formula; space group; system; functional; result
Zn₃InAlO₆; R3m; neutral O vacancy (site 4 of 6), 33-site supercell, all Δμ = 0 relative to the elemental phases; SevenNet-l3i5 (machine-learned potential); formation energy 6.5 eV
(0001) Ni3Sn-type Ti₃In surface; -; 7.1 Å thick layer; DFT (PBE); mean density of states in a window of roughly ±0.2 eV centred on EF 2.215 states/eV per atom